DFT results

Calculations on Br10Pr6Ru (P-1, triclinic) with r²SCAN+rVV10 yield a mean Bader effective charge QB of Pr of 1.66 e, a mean Bader effective charge QB of Ru of -2.49 e and a mean Bader effective charge QB of Br of -0.75 e.